Computed values

Calculations on the reaction Ir(C2H4)(Cp)* → Ir(C2H4)* + (Cp)* on Ir(100) with r2SCAN+rVV10//rev-vdW-DF2 (remark: this method puts whole depositions too far uphill; an adsorbate's ring lies on the surface, and has nearly left its metal) yield a reaction energy (each species adsorbed separately) of -0.75 eV. With rev-vdW-DF2, we obtain for SiH$_3$CH$_3$(ads) → CH$_3$(ads) + SiH$_3$(ads) on CoSi$_2$(111) (Si termination, Si precoverage 16.1 nm⁻²) (1.12 nm² cell) (remark: not checked against measurements) a reaction energy (each species adsorbed separately) of -1.00 eV. With rev-vdW-DF2, we obtain for decomposition of adsorbed Ti(CH2)(CH3) to adsorbed Ti(CH3) and adsorbed CH2 on Si/Ti-terminated Ti5Si3(0001) (remark: this method puts whole depositions too far uphill; the program warned about an electronic state) a reaction energy (each species adsorbed separately) of -0.30 eV. With rev-vdW-DF2//r2SCAN+rVV10, we obtain for the etch step H(g) → H (on the site's neighbour Si), with the surface's Si-Si parted (the first reaction of H• near the Si-Si back bond of (*Si)2(*SiH)SiH; biaxially strained by +2%) on Si(100)-(2×1), with one H on each dimer atom (1.23 nm² cell) (remark: not checked against measurements) a reaction energy (from the separated reactants to the product) of -1.13 eV. With rev-vdW-DF2, we obtain for AlH(CH$_3$)Cl(a) → AlH(CH$_3$)(a) + Cl(a) on the Al-terminated (10-11) face of Ni$_2$Al$_3$ (remark: this method puts whole depositions too far uphill) a reaction energy (each species adsorbed separately) of -0.08 eV. With RPBE//rev-vdW-DF2, we obtain for the reaction Mo((CH3)3CN)(N(CH3)2)2* → Mo((CH3)3CN)(N(CH3)2)* + N(CH3)2* on Si-terminated Mo5Si3(110) (remark: this method puts whole depositions too far uphill; a ligand is bound by another atom than usual) a reaction energy (each species adsorbed separately) of -1.03 eV. Calculations on the reaction O-H* + Si2Cl6 → O-Si(SiCl3)Cl2* + HCl (first ligand exchange; SiCl3 = trichlorosilyl) on hydroxylated HfO$_2$(-111) of the monoclinic phase, with 2.3 terminal and 2.3 bridging OH groups and 2.3 H$_2$O per nm² (1.31 nm² cell) with rev-vdW-DF2//r2SCAN+rVV10 (remark: not checked against measurements; other bonds change too) yield a reaction energy (from the separated reactants to the separated products) of -0.59 eV, a reaction energy (from the separated reactants to the adsorbed products, before desorption) of -1.11 eV and a desorption energy of the gaseous product of 0.51 eV. Calculations on the reaction AlH(hfac)* → AlH* + hfac* on Al/Cu-terminated θ-CuAl2(101) (hfac: hexafluoroacetylacetonate) with r2SCAN+rVV10//rev-vdW-DF2 (remark: this method puts whole depositions too far uphill; the surface itself rearranges) yield a reaction energy (each species adsorbed separately) of 0.83 eV.